compound  symmetry  system  method  theoretical bandgap energy [eV]
V₃Mo₂Ru  Cmmm  (010)-oriented surface, 6.4-Å-thick slab  DFT-PBEsol  0.00
Co2ZrGe2  Fmmm  -  DFT-HSE06  0.00
Ta₄AlGe  I422  -  DFT-r2SCAN  0.00
Ta₁₂Ir₃Rh  Fm-3  -  OFR2  0.00